First-principles data

We ran DD-r²SCAN on Ca on Ga's site in beta-Ga2O3 (space group C2/m) (on the Ga site with 6 O neighbours at a mean 2.00 Å, net spin 2 μB at charge +1 and 1 μB at charge 0, in a metastable form at charge 0) (remark: the host also self-traps holes; such values missed their lab check) and found that its vertical photoionization energy (hole release from charge +1) is 2.66 eV. When an interstitial N atom (N_i) in baddeleyite (ZrO2) (spin magnetic moments of 0 and 1 μB in charge states +1 and 0, respectively, metastable in charge state +1) is calculated with HISS (remark: a lower electronic state was found; one charge is never the lowest (negative U); such values missed their lab check), the vertical photoionization energy (electron release from charge 0) is 5.50 eV. When the complex formed by the In vacancy and In-site Mg (VIn–MgIn) in bixbyite In2O3 (In sites with 6 O ligands, mean bond length 2.18 Å, and 6 O ligands, mean bond length 2.19 Å, net spin moment 2 μB when the charge is 0 and 1 μB when it is -1) is calculated with hybrid DFT (HSE06) (remark: such energies were too low in their lab check), the vertical photoionization energy (electron release from charge -1) is 2.31 eV. When the complex formed by C-site Cl and a C-on-Si antisite (ClC–CSi) in 4H-SiC (space group P63mc) (C_h–Si_k site pair, total magnetization 1 μ_B (q = 0) and 0 μ_B (q = -1)) is calculated with HISS (remark: the same atoms are lower as another defect; depends on the cell's size; such values missed their lab check), the vertical photoionization energy (electron release from charge -1) is 1.00 eV and the vertical emission energy if radiative (hole capture at charge -1) is 2.68 eV.